DFT results

We ran rev-vdW-DF2 on the band of the rock of CH3 bonded to Si (mixed with the antisymmetric Si-C stretch of CH3 bonded to Si; the lower in wavenumber of 2 such; 2 modes per cell) at the reacting site after the step O-H* + SiMe3(NMe2) → O-SiMe3* + HNMe2 on hydroxylated hexagonal La2O3(0001), with 10.0 OH per nm² (1.2 nm² cell) (remark: not checked against measurements; one of several forms of this termination; the product may have lower forms) and found that its infrared intensity per cell for polarization perpendicular to the surface is 0.8 km/mol. We ran ωB97M-V//ωB97X-D3(BJ) on the gas-phase reaction Hf(CH3O)4 + PH3 → Hf(CH3O)3(PH2) + CH3OH and found that its Eckart κ(T) for the highest transition state at T = 100 °C is 1, its Eckart κ(T) for the highest transition state at T = 200 °C is 1, its Eckart κ(T) for the highest transition state at T = 300 °C is 1 and its Eckart κ(T) for the highest transition state at T = 400 °C is 1. When Zr_In–Va_In in indium phosphide (lowest-energy structure on the migration pathway) is calculated with r²SCAN (remark: this method missed its lab check), the lowest principal value of the defect elastic dipole, q = -2, Fermi energy at the valence-band maximum (expansion positive) is -8.2 eV, the intermediate principal double-force moment of the defect (elastic dipole, positive = expansive), charge -2, Fermi level at the top of the valence band is -7.3 eV and the most positive principal value of the elastic dipole tensor for charge state -2, Fermi level pinned at the VBM (positive for an expansive defect) is -6.7 eV. We ran HSE06 on r2SCAN geometries on an O atom (bonded to 3 In; to 4 In without the defect; 2.75 Å from the defect) at an O vacancy (charge +2; the missing O was bonded to 4 In; nearest metals In at 2.2 Å, In at 2.4 Å, In at 2.7 Å, In at 2.7 Å and In at 3.3 Å) in a-In-Ga-O (cation ratio In:Ga = 3:1) (remark: such values missed their lab check; a learned potential made the glass; includes a lasting rearrangement of the glass) and found that its oxygen-17 quadrupolar coupling C_Q is 4.33 MHz. When the gas-phase ion-pair formation e⁻ + HfCl3(NMe2) → HfCl3⁻ + NMe2⁺ (rearranged) + e⁻ is calculated with B2GP-PLYP-D3(BJ)//ωB97X-D3(BJ) (remark: not checked against measurements), the thermochemical threshold at 0 K is 8.73 eV. When an O atom (bonded to 2 Ga and 1 Zn at 1.88 to 1.94 Å) in a-Ga-Zn-O (cation ratio Ga:Zn = 1:1) (defect-free, melt-quenched sample 5) is calculated with HSE06 on r2SCAN geometries (remark: such values missed their lab check; a learned potential made the glass), the oxygen-17 quadrupolar coupling C_Q is 5.07 MHz. When an In atom (bonded to 5 O; 2.01 Å from the defect) at an O vacancy with one H 4.0 Å away (charge -1; as H on metal; the missing O was bonded to 4 In; the metals nearest to the vacant site are In at 1.7 Å, In at 1.9 Å, In at 2.0 Å, Zn at 3.7 Å and Ga at 3.8 Å) in amorphous phase of In-Ga-Zn-O with 4:1:1 cation stoichiometry is calculated with HSE06 on r2SCAN geometries (remark: such values missed their lab check, which had only other elements; a learned potential made the glass; metals trap two of the electrons, and in HSE06 such forms are almost never as stable as charge +1), the ¹¹⁵In NQCC (C_Q) is 175 MHz. We ran HSE06 on S_Si–Cl_i in silicon (global-minimum configuration found for each charge state) and found that its lowest principal value of the defect elastic dipole, q = +1, Fermi energy at the valence-band maximum (expansion positive) is 0.0 eV, its intermediate principal double-force moment of the defect (elastic dipole, positive = expansive), charge +1, Fermi level at the top of the valence band is 0.8 eV and its most positive principal value of the elastic dipole tensor for charge state +1, Fermi level pinned at the VBM (positive for an expansive defect) is 31.1 eV. We ran PBEsol on the band of the Ga-O stretch of OH bonded to two Ga (mixed with the In-O stretch of OH bonded to Ga and In; the lower in wavenumber of 2 such; one mode per cell) at the reacting site after the step O-GaMe2* + H2O → O-GaMe(OH)* + CH4 (earlier: GaMe3 binds at O-H and loses Me as CH4) on OH-terminated amorphous InGaZnO4 (6.9 OH nm⁻²) (1.2 nm² per periodic cell) (remark: such values missed their lab check in r2SCAN+rVV10; one small patch, and a learned potential made the glass; the product may have lower forms; less sure, as it couples to atoms that were held) and found that its ω_harm is 418 cm^-1. We ran transition-state theory on r2SCAN+rVV10 on the reaction N-AlMe(OiPr)* + N2H4 → N-Al(OiPr)(NHNH2)* + CH4 (co-reactant's ligand exchange; following N-H* + AlMe2(OiPr) → N-AlMe(OiPr)* + CH4; the grafted Al is bonded to one N and two NH2 of the surface) on (0001)-oriented beta-Si3N4 with surface concentrations of 6.0 NH2/nm2 and 6.0 NH/nm2 (A_cell = 1.50 nm²) (remark: this method missed its lab check on barriers; a lower path may exist) and found that its log10 k for the surface reaction of the adsorbed reactant (k in s⁻¹, 300 °C) is 3.1 and its log10 k for the surface reaction of the adsorbed reactant (k in s⁻¹, 400 °C) is 4.6. We ran r²SCAN on an In atom (bonded to 5 O; 3.86 Å from the defect) at an O vacancy with one H 2.0 Å away (charge -1; as H on metal; the missing O was bonded to 3 In; the metals nearest to the vacant site are In at 1.7 Å, In at 1.7 Å, In at 2.2 Å, Ga at 3.6 Å and Ga at 3.6 Å) in amorphous In-Ga-Zn oxide (In:Ga:Zn = 3:1:2) (remark: not checked against measurements; a learned potential made the glass; metals trap two of the electrons, and in HSE06 such forms are almost never as stable as charge +1; without the cell's charged background, about 0.2 eV higher per unit of positive charge; with the core hole its sign may differ) and found that its In 1s XPS binding energy shift (initial-state approximation) referenced to the mean of all In sites in the defect-free film is -0.29 eV and its In 1s binding energy shift without final-state effects, relative to the same atom in the absence of the defect is 0.01 eV. When the reaction Sc(MeCp)3* → Sc(MeCp)2* + (MeCp)* on Al/Sc-terminated Al3Sc(111) precovered with 2.5 CH3CH(CH2)CH3 per nm² (slab cell with a surface area of 2.03 nm²) is calculated with RPBE//rev-vdW-DF2 (remark: the barrier may be too high, as the path starts above the reactants' lowest state; any barrier to entering the layer is left out; only an estimate, as no saddle converged), the transition-state level on the energy profile, with the gas-phase reactant as zero is 2.83 eV. When the gas-phase ligand exchange MoCp2Cl2 + SiH3N(CH3)2 → Mo(N(CH3)2)Cp2Cl + SiH3Cl is calculated with ωB97X-D3(BJ), the internuclear separation of the reacting Mo–Cl bond in the first reactant is 2.44 Å, the Mayer bond order (MBO) of the reactive Mo–Cl bond in the first reactant is 0.91, the Mo partial charge in the first reactant (Hirshfeld scheme) is 0.50 e, the bond distance d(Si–N) (reactant 2, reacting bond) is 1.72 Å, the MBO of the reacting Si–N bond in reactant 2 is 1.11 and the Hirshfeld charge at the Si center of the second reactant is 0.34 e. When a free-standing (-111) film of 3 cation layers cut from monoclinic (P21/c) Hf0.5Zr0.5O2 (Hf and Zr in alternate planes, with 4 × (O replaced by 2 F) on each face per 44 Å² cell) is calculated with r2SCAN+rVV10 (remark: not checked against measurements), the ⟨q_Bader⟩ of cations in cation layer 1 (numbered from the higher-E_vac side) is 2.74 e, the ⟨q_Bader⟩ of cations in cation layer 2 (numbered from the higher-E_vac side) is 2.68 e and the ⟨q_Bader⟩ of cations in cation layer 3 (numbered from the higher-E_vac side) is 2.73 e. We ran PBEsol on Zn-alloyed rock-salt CaO containing 2 Zn in place of Ca per 16 formula units (one special quasirandom structure, stress-free) (remark: not checked against measurements) and found that its E − [0.875 E(rs-CaO) + 0.125 E(wz-ZnO)] is 79.0 meV per formula unit. We ran r²SCAN on a Cl_O center in cuprite cuprous oxide (total spin moment of 0 μB in the +1 charge state and 1 μB in the 0 charge state) (remark: it has rearranged away from the named sites; one charge is never the lowest (negative U); one charge would lose its carrier to a band; such values missed their lab check) and found that its lattice relaxation energy in charge state +1, starting from the relaxed structure of charge state 0 is 0.13 eV. We ran LAK on r2SCAN geometries on an In atom (bonded to 5 O; to 6 O without the defect; 2.87 Å from the defect) at an O vacancy holding two H (charge 0; as two H on metals; the missing O was bonded to 4 In; nearest metals In at 2.1 Å, In at 2.2 Å, In at 2.4 Å, In at 2.9 Å and In at 3.9 Å) in amorphous-phase In2O3 (remark: such values missed their lab check, which had only other elements; a learned potential made the glass; the sign means little, as η is near 1) and found that its ¹¹⁵In NQCC (C_Q) is 244 MHz. When the elementary step Ir(CH2CHCH2)(CO)3* → Ir(CH2CHCH2)(CO)2* + CO* on Ir(111) at an O precoverage of 7.4 nm⁻² (slab cell with a surface area of 1.61 nm²) is calculated with rev-vdW-DF2 (remark: this method missed its lab check on clean surfaces' barriers; a ligand is bound by another atom than usual; an adsorbed state may be short-lived), the Ea from the adsorbed reactant is 0.07 eV. We ran PBEsol on r2SCAN geometries on an Ir_Si center in titanium monosilicide in Pnma (rich limits from the elemental reference phases or the onset of spontaneous vacancy formation, neglecting secondary compound phases) (remark: not checked against measurements) and found that its dissolution energy of Ir from bulk Ir (Ti-rich) is -0.65 eV and its dissolution energy of Ir from bulk Ir (Si-rich) is 1.06 eV. When Tc on Hf's site in monoclinic HfO2 in P21/c (charge +2, spin 1/2, about C1 symmetry, nucleus: O with 1 Tc at 1.98 Å and 2 Hf at 2.10 to 2.12 Å, 1.98 Å from the atom with the most spin) is calculated with r2SCAN on HSE06 geometries (remark: in a test radical the isotropic part was over 25% off the all-electron value), the isotropic hyperfine parameter a for ¹⁷O is -1.70 MHz and the uniaxial hyperfine constant b of the oxygen-17 nucleus (A∥ = a + 2b) is -4.47 MHz. When the splitting of the silicon model compound Si(SiH3)3-SiH3 at the Si-Si bond by the NH2O⁻ anion in water (3 extra explicit H2O, [etchant] = 1 M, associative pathway) is calculated with PBE0-D3(BJ)/SMD//B3LYP-D4 (remark: this method missed its lab check), the Gibbs free energy change from the separated reactants to the product complex at 25 °C is -7.8 kJ mol⁻¹. When SiH(CH3)3* → Si(CH3)3* + H* on Mo(110) already carrying 4.5 × 10¹⁴ N(CH3)2/cm² (slab cell with a surface area of 1.12 nm²) is calculated with harmonic transition-state theory on rev-vdW-DF2 (remark: this method missed its lab check on clean surfaces' barriers; the layer rearranges into a higher form than its reference, and a lower one may exist; may be too fast, as any rise to the separated fragments isn't counted), the log10 of the forward rate constant in s⁻¹ at 200 °C is -3.1, the log10 of the forward rate constant in s⁻¹ at 300 °C is -0.8, the log10 of the forward rate constant in s⁻¹ at 400 °C is 0.9 and the log10 of the reactive sticking probability at 300 °C, assuming no blocking by the layer is -13.8. We ran r2SCAN+rVV10//rev-vdW-DF2 on O atom adsorbed on Ru(0001) at a PF3 precoverage of 2.9 nm⁻² (slab cell with a surface area of 1.02 nm²) (remark: the same calculation in rev-vdW-DF2 missed its lab check on clean surfaces) and found that its formation energy relative to H2O(g) and H2(g) is -0.64 eV and its change in adsorption energy relative to the clean surface (positive = weaker binding) is 0.08 eV. When niobium in Im-3m (sheared along [11-1] on (112), cell otherwise free to relax) is calculated with r²SCAN (remark: the structure may change to another form before the highest stress), the effective elastic constant of the slowest sound wave at shear strain γ = 17.5% is 14.6 GPa and the effective elastic constant of the slowest sound wave at shear strain γ = 28% is 5.4 GPa. We ran r2SCAN-D4//ωB97X-D3(BJ) on the gas-phase abstraction WH2Cp2 + F → WHCp2 + HF (remark: the same calculation in ωB97M-V missed its lab check on transition metals' reaction enthalpies; strong spin-orbit coupling is left out) and found that its ΔH_rxn at 298 K is -254.3 kJ mol⁻¹. We ran HSE06 on r2SCAN geometries on an O atom (neighbours Ga at 1.88 Å (which has 4 O), Zn at 1.97 Å (4 O), Zn at 2.04 Å (3 O), In at 2.13 Å (5 O); 2.62 Å from the defect) at an O vacancy holding one H (charge +1; as H on metal; the missing O was bonded to 1 Ga and 3 Zn; nearest metals Zn at 1.8 Å, Zn at 1.8 Å, Zn at 2.7 Å, Zn at 2.9 Å and Ga at 2.9 Å) in amorphous phase of In-Ga-Zn-O with 1:3:6 cation stoichiometry (remark: such values missed their lab check; a learned potential made the glass; includes a lasting rearrangement of the glass) and found that its oxygen-17 quadrupolar coupling C_Q is 2.16 MHz and its quadrupole asymmetry parameter η is 0.46. When a C atom (in C6H7; bonded to H and 2 C, and to Ni of the surface; one of 3 alike) of reacted Pt(MeCp)Me3 (split into C2H6Pt (on Ni and Si), C6H7 (on Ni and Si) and CH3 (on Si)) on clean NiSi(010) (Pnma setting, b the shortest axis) (coverage 0.89 × 10¹⁴ cm⁻²) is calculated with RPBE ΔSCF on r2SCAN+rVV10 geometries (remark: not checked against measurements; the thin slab distorts; the surface is metastable, as it has a lower form; other products may be lower), the core-level C 1s binding-energy shift (relative to C bonded to H, 2 C and Pt in gaseous Pt(MeCp)Me3, a weighted mean over 4 such atoms, after adding the adsorbate-free surface's work function) is -1.17 eV. When CH3C(C)CH2 on Al-terminated D0₂₃-ZrAl3(110) is calculated with r2SCAN+rVV10//rev-vdW-DF2 (remark: the same calculation in rev-vdW-DF2 missed its lab check), the formation energy relative to CH4(g) and H2(g) is 4.32 eV. When the gas-phase reaction Ru(dmbd)(CO)2 + SiH3NHSiH3 → RuH(N(SiH3)2)(dmbd)(CO)2 (second reactant: a molecular model of an imide bridge; surface modeled: silicon nitride; dmbd: 2,3-dimethylbutadiene) is calculated with PW6B95-D3(BJ)//ωB97X-D3(BJ) (remark: not checked against measurements; the new group bends back onto the metal, which a surface may not allow; an atom bridges the metal and another atom in the product), the ΔH_rxn at 298 K is -17.2 kJ mol⁻¹. We ran r2SCAN molecular dynamics on the recoil ejection of Zn from the surface of clean wurtzite ZnO(10-10) surface (Zn sitting 0.84 Å below the top atom, 4-fold coordinated to substrate O, kicked straight out along the normal, lateral cell area 1.34 nm², 0 K) (remark: not checked against measurements; it passes close to another atom; a weaker kick sends it skimming sideways, and might free it in the end) and found that its recoil energy threshold is 14.0 eV and its ratio of the threshold recoil energy Tth to the fixed-atom removal energy E_rem is 1.80. We ran PBE0-D3(BJ)/SMD//B3LYP-D4 on HF-induced splitting of Sn(OH)-OSnOH (SnO model cluster) at its Sn–O bond with H3O⁺ as co-reactant under aqueous conditions (explicit solvation by 3 extra waters, 1 molar etchant in preassociated form, bond from metal to entering group formed first) (remark: this method missed its lab check; no saddle was found, so a constrained structure stands in for it; includes the metal's uptake of water; the metal may hold too few waters; forms with a further bridge, which can be much lower, were left out) and found that its ΔG of TS2 vs. separated reactants (Sn–O cleavage, 25 °C) is -114.8 kJ mol⁻¹. When O_i–Va_Al in Cu2Al3 in P-3m1 (Al vacancy on the 2d site) is calculated with RPBE + defect scattering theory (remark: not checked against measurements; only metastable, as the same atoms are lower as a pair), the direction-averaged residual resistivity per atomic percent in the dilute limit is 25.7 μΩ cm per at.%.